According to PET-OMat, harmonic, on a structure that the potential relaxed and DFT didn't, NiZnSrO3 (Pmmm, No. 47) has a frequency of the softest zone-centre optic mode with a machine-learning interatomic potential (negative when imaginary) of 61 cm⁻¹, an ω_max(Γ) (MLIP, no LO-TO splitting) of 608 cm⁻¹, a minimum phonon frequency over cell-doubling q-points with a machine-learned interatomic potential (negative values denote imaginary frequencies) of 37 cm⁻¹, a largest imaginary phonon frequency from a machine-learning potential (given as negative, 0 if none) of 0 cm⁻¹, a highest phonon wavenumber calculated with a machine-learning force field of 608 cm⁻¹ and a first moment of the normalised phonon DOS from a machine-learned potential of 259 cm⁻¹. At the r²SCAN+rVV10 level, Ga2PdSe4 (P4_2/mnm, No. 136) shows a density of 5.76 g/cm^3, an energy above the convex hull of competing phases of 28 meV atom⁻¹ and an E_coh per atom of 3.62 eV per atom. According to r2SCAN, SnAuSrF7 (Pmmm, No. 47) has a net spin moment of 0.0 μB per atom. At the r2SCAN level, MoSr2O5 (P2_1/c, No. 14) shows a ΔHf of -2.8 eV per atom. At the r²SCAN+DMFT at 600 K level, Nb4Ba4O11 (P4/mmm, No. 123) shows a percentage of magnetic-ion-derived states at the poorer edge of the DMFT gap Eg, reported as 0 if Eg is zero or set by a wide band of 0.00 %. At the r2SCAN level, WIn2SrTe6 (P1, No. 1) shows a density of 5.90 g/cm^3, an energy above the convex hull of competing phases of 78 meV atom⁻¹, an E_coh per atom of 3.42 eV per atom and a density of states at the Fermi energy of 0.03 per eV per atom. At the r2SCAN level, Sn2CaO4 (Imma, No. 74) shows a density of 5.27 g/cm^3, an energy above the convex hull of competing phases of 119 meV atom⁻¹ and an E_coh per atom of 4.92 eV per atom. At the r²SCAN+rVV10 level, Mn3CdSe4 (Pmma, No. 51) shows a net spin moment of 0.0 μB per atom. According to r2SCAN, HfZr3O8 (P-1) has a G of 95 GPa and a Young's modulus (Y) of 244 GPa. At the PBE0 level, Li4MnO6 (R3c, No. 161) shows a calculated Eg of 4.0 eV. At the r²SCAN+rVV10 level, Sc3Se5 (C2/m, No. 12) shows a ΔHf of -1.7 eV per atom. According to r2SCAN, Co5Ta3B2 (P4/mbm, No. 127) has a maximum local magnetic moment of 1.23 μB, a μ_0M_s of 0.00 T, a magnitude of the spin polarisation P at the Fermi energy of 0.00 % and an energy gain of the FM state over the most stable alternative spin configuration of -6 meV per magnetic atom.